Computed values

Q: What does HSE06+D3 give for Mg(SO3F)2·H2O (P2/c)?
A: The magnetization M is 0.00 Bohr magnetons per atom.